## C-terminated 3C-SiC(111) with 1/3 ML each of F, NC and P under +3% strain
DFT (PBEsol) results
E_grafting: 0.607 eV per site

## As/Ge(111) at +2.5% strain
LDA results
E_grafting: 0.210 eV per site
E_vac − E_VBM: 5.27 eV
χ: 5.27 eV

## Si-face 3C-SiC(111) terminated with 2/3 F and 1/3 OH under −0.5% strain
DFT (PBEsol) results
E_grafting: -1.05 eV per site

## mixed F/Br-terminated 3C-SiC(111) (Si face, F:Br = 2:1, ε = +2.5%)
DFT (PBEsol) results
E_grafting: -0.938 eV per site

## ⅔ H + ⅓ Cl on Si(111)
DFT (PBEsol) results
E_grafting: -0.225 eV per site

## H/SH-modified Si(111) (θ_H = 2/3, θ_SH = 1/3)
DFT (PBEsol) results
E_grafting: -0.146 eV per site

## diamond (111) terminated with 2/3 H and 1/3 OH under −0.7% strain
DFT (PBEsol) results
E_grafting: 0.308 eV per site

## ⅔ F + ⅓ H on diamond (111)
LDA results
E_grafting: 0.627 eV per site
E_vac − E_VBM: 6.73 eV
χ: 2.60 eV